DFT results

[GGA-PBE] AlB2-type VB2 (space group P6/mmm), -0.8% uniaxial strain along [1-100]: lowest optical-branch frequency at the BZ center (negative for an imaginary mode) = 465.4 1/cm